Simulation summary

formula  space group  system  functional  work function Φ [eV]
C3HfTa2  Immm, no. 71  (1 0 5)-oriented surface  r²SCAN+rVV10  3.4
D022 NbPd3  I4/mmm  (114) surface  r2SCAN  4.5